DFT results

URe3O12 (Im-3m) by MACE-MPA-0 (machine-learned potential) (remark: doubtful: the cell and its end members may not have kept one structure) => ΔH_mix relative to UO3 (Pm-3m) and ReO3 (Pm-3m) 79.53 meV/atom